First-principles data

Crystal & Symmetry & System & Method & Remark & Result & expt. \\
\hline
Ba3Sr3Ir3AlGa2 & Cm & - & PET-OMat-S (machine-learned potential) & - & E_form -0.4 eV atom⁻¹ & - \\
tetragonal SnCdSe2 & P4/mmm, #123 & - & GGA-PBEsol & - & density of states N(E) averaged over approximately EF ± 0.2 eV 0.202 states/eV per atom; average Fermi velocity 7.308 10⁵ m/s & - \\
TiAl3-type Pd3In & I4/mmm & Y substituting for In, 12.5% Y & r2SCAN meta-GGA & - & density of states N(E) averaged over approximately EF ± 0.4 eV 0.469 states/eV per atom & - \\
Bi2Se3 & P21/m & (100) surface, 14.4 Å film & optB86b-vdW & - & theoretical bandgap 1.0 eV & bulk Bi2Se3 (rhombohedral, R-3m): band gap 0.3 eV (single crystal) \\
monoclinic FeIr4 & C2/m, #12 & substitutional copper on the iron site, 1 in 6 & MACE-MPA-0 (machine-learned potential) & - & substitution energy E_sub 0.7 eV & - \\
rhombohedral InGa4NAs4 & R3m, #160 & - & PET-MAD-S 1.6 (machine-learned potential) & - & elastic modulus C44 35.43 GPa; νH 0.257; calculated Vickers hardness (empirical relation) 6.311 GPa; polycrystalline longitudinal elastic wave velocity vl 4.802 km/s; vt (polycrystal) 2.748 km/s; ΘD (elastic) 328.3 K & - \\
ScFeAl & Amm2 & neutral Fe vacancy (site 1 of 3), 36-atom cell & r2SCAN meta-GGA & - & mean outward relaxation of the nearest neighbours around the defect 0.040 Å; maximum host-atom displacement 0.064 Å & - \\
BaMgS2 & Pnma & - & GGA-PBEsol & - & volume 25 Å^3/atom & - \\
BeZn4Te5 & R3m & Bi substituting for Zn (site 3 of 4), 1 in 16 & HSE06 hybrid DFT & doubtful & theoretical largest gap near EF 0.267 eV; total magnetization of the cell 1 Bohr magnetons & - \\
rhombohedral BeZn4S5 & R3m, #160 & (11-20) slab, 7.4 Å film & GGA-PBEsol & - & VBM depth below vacuum 6.2 eV & - \\
Na4SnSe4 & P-421c & - & HSE06 hybrid DFT & - & theoretical bandgap 2.5 eV & Na4SnSe4 (tetragonal): band gap 2.17 eV (single crystal) \\
monoclinic Fe9Ge & C2/m, #12 & (010) slab, 7.9 Å film & GGA-PBEsol & - & net magnetization 2.1 μB/atom & - \\
orthorhombic Li2LaSbO4 & Imma, #74 & - & r2SCAN meta-GGA & - & harmonic mean of the directional hole effective masses 0.208 m_0 & - \\
SbTe & P-3m1 & Co substituting for Sb (site 1 of 3), 1 in 18 & rev-vdW-DF2 & - & a 4.294 Å; length of lattice vector c 23.58 Å; ⟨dNN⟩ (dopant site, 6-fold coordination) 2.657 Å; ΔV/V (per-atom volumes) -2.481 % & - \\
cubic MgZr3N & Pm-3m, #221 & - & r2SCAN meta-GGA & - & a 4.518 Å & - \\
trigonal La2YLu3O9 & P3m1, #156 & substitutional strontium on the lutetium site (site 2 of 3), 1 in 9 & r²SCAN+D3(BJ) & - & total magnetization of the cell 1 Bohr magnetons; max. atomic spin moment ms 0.175 Bohr magnetons & - \\
Si7C & I-42m & (100) surface, 10.3 Å film & HSE06 hybrid DFT & - & theoretical lowest direct band-gap energy E_dir 0.537 eV & - \\
Heusler TiNi2Ga & Fm-3m & (110) surface, 6.2 Å film & GGA-PBEsol & - & density of states N(E) averaged over approximately EF ± 0.2 eV 0.679 states/eV per atom & - \\
monoclinic La2Ni2Ga & C2/c, #15 & - & HSE06 hybrid DFT & doubtful: it includes the strain energy of another functional's geometry & E_form -0.5 eV atom⁻¹ & - \\
monoclinic IrCo3Te8 & C2/m, #12 & isolated sheet, 1 layer & r²SCAN+rVV10 & - & cleavage energy 0.7 J m-2 & - \\
tetragonal ScZr5Zn4 & P4/mmm, #123 & substitutional mercury on the zinc site (site 1 of 2), 1 in 16 & r2SCAN meta-GGA & - & a 3.305 Å; length of lattice vector c 18.00 Å; ⟨dNN⟩ (dopant site, 8-fold coordination) 2.969 Å; ΔV/V (per-atom volumes) 0.879 % & - \\
Ga8PAs7 & R3 & Al substituting for Ga (site 2 of 4), 1 in 16 & HSE06 hybrid DFT & - & substitution energy E_sub -0.3 eV & - \\
tetragonal Ag2Zn5Al & I4/mmm, #139 & neutral zinc vacancy defect (next to 4 Ag and 8 Zn), 32-atom cell & GGA-PBEsol & - & density of states N(E) averaged over approximately EF ± 0.4 eV 0.298 states/eV per atom & - \\
rhombohedral In4AlN2As3 & R3m, #160 & (11-20) slab, 7.8 Å film & HSE06 hybrid DFT & - & theoretical lowest direct band-gap energy E_dir 1.044 eV & - \\